Calculated properties

Calculations on solid Gd(C10H10F7O2)3(bipy) (C10H10F7O2 has SMILES CC(C)(C)C(=O)C=C([O-])C(F)(F)C(F)(F)C(F)(F)F) (molecular solid, space group: P21/c, formula units per primitive cell: 4, packing: hypothetical, from the Dy analog) with r²SCAN+rVV10//rev-vdW-DF2 (remark: the same calculation in rev-vdW-DF2 missed its lab check on differences between like compounds) yield an electronic energy change on sublimation (no vibrational terms) of 219.4 kJ mol⁻¹ and a ΔH$_{subl}$ at 298 K (est., static energy less 2RT) of 214.4 kJ mol⁻¹.
With HSE06 on r²SCAN geometries, we obtain for an In atom (bonded to 4 O; 2.94 Å from the defect) at interstitial H (charge +1; as a hydroxyl; nearest metals In at 2.4 Å, In at 2.7 Å, In at 2.8 Å, In at 2.9 Å and In at 3.7 Å) in amorphous In2O3 (remark: such values missed their lab check, which had only other elements; a learned potential made the glass) a ¹¹⁵In quadrupole coupling C_Q (eQV_zz/h) of 234 MHz.
Calculations on dissolved Bi in Rh (Fm-3m) with RPBE on r²SCAN geometries (remark: the same calculation in r2SCAN missed its lab check on differences between solutes) yield an activation energy for vacancy-mediated diffusion at equilibrium, referenced to the most stable site of 2.94 eV.
With HSE06, we obtain for an aluminum–hydrogen defect pair (Al$_{Hf}$–H$_{i}$) in o-hafnium(IV) oxide (Pca2$_1$) (charge -1, spin 1/2, about C1 symmetry, nucleus: Hf with 7 O at 2.04 to 2.26 Å, 3.22 Å from the atom with the most spin) (remark: hardly checked against measurements for such a metal; this charge is never the stable one; the electron may be partly the host's own; the orbital term is left out, and may be large; the isotropic part lacks core polarization) an isotropic hyperfine coupling constant of ¹⁷⁷Hf of 0.47 MHz and a ¹⁷⁷Hf anisotropic hyperfine parameter b (A∥ = a + 2b) of 8.07 MHz.
With r²SCAN+rVV10, we obtain for the reaction O-H* + CoCp(CO)2 → O-Co(CO)2* + CpH (first ligand exchange) on hydroxylated α-Al2O3(0001), with 15.3 bridging OH per nm² (1.37 nm² cell) (remark: other bonds change too) a formed Co-O bond length in the final state (FS) of 1.97 Å.
Calculations on Hf(NEtMe)4 adsorbed on Si(111), with one Cl on each top Si atom (0.65 intact molecules per nm²) with r²SCAN+rVV10 (remark: the gap nearly closes, so it's sensitive to the cell and method) yield a total Bader charge summed over the adsorbate atoms, net of nuclear charge of 0.04 e and an adsorbate-induced shift of the vacuum level of -0.10 eV.
Calculations on the aqueous reaction of HCl with B(OH)$_2$-OSi(OH)$_3$ (a model cluster for borosilicate glass) that breaks the B–O bond (3 extra explicit H2O, [preassociated etchant] = 1 M, associative mechanism) with ωB97M-V/SMD//B3LYP-D4 (remark: this method missed its lab check) yield an electronic energy of the product complex relative to the isolated reactants of 2.1 kJ mol⁻¹.
Calculations on the reaction O-H* + ZrBr4 → O-ZrBr3* + HBr (first ligand exchange) on hydroxylated monoclinic ZrO$_2$(-111) with 4.5 bridging OH/nm² (surface supercell of 1.33 nm²) with transition-state theory on ωB97M-V//r²SCAN+rVV10 (remark: r2SCAN+rVV10 missed its lab check on barriers; the products lie above the transition state) yield a log₁₀ of the first-order rate constant for reaction from the adsorbed state, in s⁻¹, at 100 °C of 0.2, a log₁₀ of the first-order rate constant for reaction from the adsorbed state, in s⁻¹, at 200 °C of 2.7, a log₁₀ of the first-order rate constant for reaction from the adsorbed state, in s⁻¹, at 300 °C of 4.3 and a log₁₀ of the first-order rate constant for reaction from the adsorbed state, in s⁻¹, at 400 °C of 5.5.
With harmonic transition-state theory on r²SCAN+rVV10//rev-vdW-DF2, we obtain for the surface dissociation step CH$_3$C(C)C(C)CH$_3$* + * → CH$_3$C(C)C(C)CH$_2$* + H* on Al/Ru-terminated RuAl(110) (remark: the same calculation in rev-vdW-DF2 missed its lab check on barriers; the slab's lower magnetic state isn't used) a log₁₀ of the forward rate constant k$_f$ (s⁻¹) at 200 °C of 4.4, a log₁₀ of the forward rate constant k$_f$ (s⁻¹) at 300 °C of 5.7, a log₁₀ of the forward rate constant k$_f$ (s⁻¹) at 400 °C of 6.7 and a log10 of the site-normalized backward rate constant in s⁻¹ at unit coverages, 300 °C of 5.6.
With r²SCAN+rVV10//rev-vdW-DF2, we obtain for SiCl$_3$OCH$_3$* ⟶ SiCl$_2$OCH$_3$* + Cl* on the Si-terminated ZrSi$_2$(021) surface (c < a < b) (remark: the same calculation in rev-vdW-DF2 missed its lab check; an adsorbed state has a lower form, perhaps behind a barrier; the saddle is mainly another motion than the bond's breaking) a forward activation barrier from the adsorbed reactant of 0.25 eV.
With RPBE//rev-vdW-DF2, we obtain for the elementary step CHCH(CH)O* + * → CHCHO* + CH* on Ir(100) (remark: not checked against measurements) a surface reaction energy ΔE, each adsorbate in its own cell of -1.16 eV.
Calculations on a beryllium–carbon defect pair (BeAl–CN) in wurtzite aluminium nitride (global-minimum configuration found for each charge state) with r²SCAN (remark: not checked against measurements) yield a lowest principal value of the force dipole tensor at defect charge q = -1, Fermi level at the top of the valence band (positive when it dilates the crystal) of -6.4 eV, a middle principal elastic dipole moment at charge -1, Fermi level at VBM (sign convention: positive expands the crystal) of 4.9 eV and an elastic dipole tensor, max. principal value (q = -1, E$_F$ at VBM, > 0 for expansion) of 4.9 eV.
Calculations on one impact of a neutral 15 eV Ar atom on CH$_3$-functionalized amorphous SiO$_2$ (4.1 Si-CH$_3$ per nm²) (normal incidence, trajectory passing 0.98 Å from a H atom 1.2 Å above the top and 1.54 Å from a H atom 1.4 Å above the top, slab at 0 K, depth measured down from the host's highest atom, negative above it) with r²SCAN molecular dynamics (remark: one trajectory, not a mean; a learned potential made the glass) yield a depth of the projectile at t = 49.3 fs of -0.85 Å, a depth of the projectile at t = 70.7 fs of -0.30 Å, a depth of the projectile at t = 167.8 fs of -0.20 Å, a depth of the projectile at t = 251.4 fs of -0.25 Å, a depth of the projectile at t = 341.1 fs of -0.10 Å and a depth of the projectile at t = 503.1 fs of 0.12 Å.
With LAK on r²SCAN geometries, we obtain for an In atom (bonded to 5 O; to 6 O without the defect; 2.03 Å from the defect) at an O vacancy (charge 0; the missing O was bonded to 3 In and 1 Zn; nearest metals Zn at 1.6 Å, In at 2.0 Å, In at 2.0 Å, In at 2.9 Å and In at 3.1 Å) in amorphous In-Zn mixed oxide with a molar In-to-Zn ratio of 1:1 (remark: such values missed their lab check, which had only other elements; a learned potential made the glass; the sign means little, as η is near 1) a ¹¹⁵In quadrupole coupling C_Q (eQV_zz/h) of -125 MHz.
With r²SCAN+rVV10, we obtain for rock-salt AlN co-doped with 8.33 at.% Sr and 8.33 at.% Sn (cation basis) (cell and ions relaxed to zero stress, single Al$_{40}$Sr$_4$Sn$_4$N$_{48}$ SQS cell) (remark: this method missed its lab check) a ΔE relative to wurtzite of 436.3 meV per formula unit.
With r²SCAN+rVV10, we obtain for MoCl$_5$ on unpassivated GaAs(110) (0.74 intact molecules per nm²) (remark: partly dissociated, with a bond stretched by over 18%) a length of the shortest adsorbate-to-surface Mo-As bond of 2.54 Å, a length of the shortest adsorbate-to-surface Cl-Ga bond of 2.33 Å and a largest change in molybdenum-chlorine bond length on adsorption of 0.495 Å.
With optB86b-vdW, we obtain for a bilayer of GaSe-type GaInS2 (S-Ga-In-S from the bottom) on SnSe2 sliding from AbC AbbA to AbC BccB stacking (sites lettered from the bottom, anions in capitals, strained to a common lattice) (remark: not checked against measurements; sensitive to the choice of valence shells) an interlayer binding energy (in AbC AbbA stacking) of 19.62 meV/Å², an energy barrier to sliding out of AbC AbbA stacking of 20.43 meV per unit cell, an areal sliding barrier from AbC AbbA stacking of 1.656 meV Å⁻², a sliding barrier per unit cell out of AbC BccB stacking of 13.29 meV per unit cell and a peak interlayer shear stress (out of AbC AbbA stacking) of 362 MPa.
Calculations on the aqueous cleavage of the Ge-Ge bond of GeH(OH)2-GeH3 (a cluster model of germanium) by NH2O⁻ (3 further explicit waters, etchant at 1 mol/L, associative path) with ωB97M-V/SMD//B3LYP-D4 (remark: this method missed its lab check; the change with temperature is unreliable; ωB97M-V's barriers for Ge and SiGe are far above those from measured etch rates) yield an activation free energy at 80 °C (largest rise from the reactants or any earlier minimum) of 80.5 kJ mol⁻¹ and a log10 of the pseudo-first-order Eyring rate constant per bond in s⁻¹ at 80 °C and 1 mol/L etchant of 1.0.
With rev-vdW-DF2, we obtain for solid Y(hmds)(C10H9)2 (C10H9 has SMILES Cc1cc2cccc[c-]2c1) (molecular solid, space group: P21/c, formula units per primitive cell: 4, packing: hypothetical, from the Gd analog) an average Y–N bond length of 2.213 Å, an average Y–C bond length of 2.678 Å, an intermolecular d$_{min}$(H···H) of 2.04 Å, a nearest C–H distance between neighboring molecules of 2.80 Å and an intermolecular d$_{min}$(C···C) of 3.42 Å.
Calculations on a C atom (bonded to 3 H and N; one of 4 alike) of intact adsorbed W(NtBu)2(NMe2)2 on clean NiSi(010) (Pnma setting, b the shortest axis) (areal coverage of 0.44 per square nanometer) with PBEsol ΔSCF on r²SCAN+rVV10 geometries (remark: not checked against measurements; the thin slab distorts; the surface is metastable, as it has a lower form; partly dissociated, with a bond stretched by over 18%) yield a core-level C 1s binding-energy shift (relative to C bonded to 3 H and N in gaseous W(NtBu)2(NMe2)2, after adding the adsorbate-free surface's work function) of -0.66 eV.
Calculations on the etch step *Sn + *OH + HBr(g) → *Sn-Br + H2O(g) (HBr turning OH into H2O; once the site has reacted with 1 HBr) on bare rutile SnO2(110) (1.29 nm² cell) with r²SCAN+rVV10 (remark: not checked against measurements; sensitive to the slab's thickness) yield an overall reaction energy (isolated reactants to isolated products) of 0.97 eV, a reaction energy ΔE at the most favourable site found (isolated reactants to isolated products) of 0.11 eV and an adsorbed product complex energy with respect to the isolated reactants of -1.25 eV.
With a mean-field microkinetic model on RPBE//rev-vdW-DF2 (worse than guessing on published processes), we obtain for thermal atomic layer deposition of Ru on Ru(10-15) from Ru(chd)(CO)$_3$ and N$_2$H$_4$, with the metal precursor dosed first (doses: 10 Pa for 2 s then 100 Pa for 10 s, with 5 s purges, chd: 1,3-cyclohexadiene) (remark: this model missed its lab check; every site acts as a step edge in the model; the precursor already loosens a ligand as it lands; the model has no sink for the precursor's carbon, so any that stays limits growth; self-limited growth) a net Ru gain per ALD cycle at a substrate temperature of 100 °C of 0.77 atoms/nm².
Calculations on an O atom (bonded to 1 Ga and 2 Zn at 1.80 to 1.97 Å) in amorphous In-Ga-Zn-O (In:Ga:Zn = 1:3:2) (quenched, defect-free, sample ID 8) with r²SCAN (remark: such values missed their lab check; a learned potential made the glass) yield a ¹⁷O quadrupole coupling C_Q (eQV_zz/h) of 4.92 MHz and an asymmetry parameter of the nuclear quadrupole interaction of 0.20.
Calculations on nickel monoaluminide (NiAl) (Pm-3m) (under [210] uniaxial tensile stress) with PBEsol yield a true stress σ at a tensile strain of 1% of 1.52 GPa, a true stress σ at a tensile strain of 2.5% of 3.46 GPa, a true stress σ at a tensile strain of 5% of 6.01 GPa, a true stress σ at a tensile strain of 7.5% of 8.01 GPa, a true stress σ at a tensile strain of 10% of 9.77 GPa and a true stress σ at a tensile strain of 12.5% of 11.1 GPa.
With HSE06, we obtain for the C_Si defect near the polar-face SiO$_2$/4H-SiC interface (5.2 Å into amorphous SiO$_2$ from interface 2 (C face, (000-1), of 4H-SiC), site bonded to 4 O) (remark: one site in one model; one charge is only metastable; this method missed its lab check) a thermodynamic charge-state transition energy (0/-1) measured from the valence band top of amorphous SiO$_2$ of 7.55 eV and a thermodynamic transition level (0/-1), energy below the conduction band minimum of amorphous SiO$_2$ of -0.07 eV.
With optB88-vdW//rev-vdW-DF2, we obtain for the reaction cyclo[CCHCHCHCH]* → cyclo[CCCHCHCH]* + H* on Al/Cu-terminated η2-CuAl(001) (axes b < c < a) (remark: the same calculation in rev-vdW-DF2 missed its lab check) a forward activation barrier from the adsorbed reactant of 1.86 eV.
Calculations on a Ga atom (bonded to 4 O; 3.92 Å from the defect) at an O vacancy with one H 3.2 Å away (charge -1; as H on metal; the missing O was bonded to 3 Ga; the metals nearest to the vacant site are Ga at 1.6 Å, In at 1.8 Å, Ga at 2.1 Å, Ga at 3.1 Å and Ga at 3.4 Å) in amorphous In-Ga mixed oxide with a molar In-to-Ga ratio of 1:5 with HSE06 on r²SCAN geometries (remark: such values missed their lab check; a learned potential made the glass; metals trap two of the electrons, and in HSE06 such forms are almost never as stable as charge +1) yield a C_Q(⁷¹Ga) of 9.6 MHz.
Calculations on As on the Si site at the tetragonal MoSi$_2$(110)/Ru(0001) coincidence interface (Si-site substitution (most open site), one solute atom every 1.24 nm², 7:19 lattice match of surface cells, rotated 4.2°, Ru under 1.6% and 1.3% strain) with r²SCAN (remark: not checked against measurements; an idealized interface, with no sites tried inside the Ru) yield a segregation energy E$_{seg}$ (zero: solute substituting in bulk MoSi$_2$, negative: bound) of -0.18 eV.
With r²SCAN+rVV10, we obtain for the band of the antisymmetric Si-C stretch of CH3 bonded to Si (mixed with the rock of CH3 bonded to Si; 2 modes per cell) at the reacting site after the step SiMe3(NMe2) → SiMe3* + NMe2* on uncovered hexagonal La$_2$O$_3$(0001) (simulation cell of 1.2 nm²) (remark: not checked against measurements; the product may have lower forms) a per-cell infrared absorption intensity for light polarized normal to the surface of 0.1 km/mol.
Calculations on the recoil ejection of O from the surface of tungsten (110) with 0.5 monolayer of adsorbed oxygen in threefold hollow sites, forming a (2×1) superstructure (cell 1.13 nm², 0 K, highest O in the slab (3 O-W bonds to the surface) recoiling with 8.207 eV at 25° from the outward normal, azimuth random and open, single trajectory) with r²SCAN molecular dynamics yield a restoring force F acting on the recoiling O atom at 6.62 fs of 5.21 eV/Å, a restoring force F acting on the recoiling O atom at 13.71 fs of 4.73 eV/Å, a restoring force F acting on the recoiling O atom at 25.24 fs of 1.66 eV/Å, a restoring force F acting on the recoiling O atom at 40.36 fs of 0.75 eV/Å, a restoring force F acting on the recoiling O atom at 61.8 fs of 0.21 eV/Å and a restoring force F acting on the recoiling O atom at 88.57 fs of 0.04 eV/Å.
Calculations on an O atom (bonded to 4 Zn at 1.94 to 2.10 Å) in amorphous Ga-Zn mixed oxide with a molar Ga-to-Zn ratio of 1:2 (quenched, defect-free, sample ID 3) with r²SCAN (remark: such values missed their lab check; a learned potential made the glass) yield a ¹⁷O quadrupole coupling C_Q (eQV_zz/h) of -2.02 MHz and an asymmetry parameter of the nuclear quadrupole interaction of 0.52.
Calculations on neutral aqueous hydrolysis of Ge(SiH$_3$)$_3$–OH (a cluster mimicking SiGe) at the Ge–O bond (3 additional explicit water molecules, pure water, direct pathway without an adduct) with r²SCAN-D4/SMD//B3LYP-D4 (remark: this method missed its lab check) yield an activation free energy at 25 °C (largest rise from the reactants or any earlier minimum) of 98.3 kJ mol⁻¹ and a log10 k (Eyring, per bond, k in s⁻¹, 25 °C, pure water) of -4.4.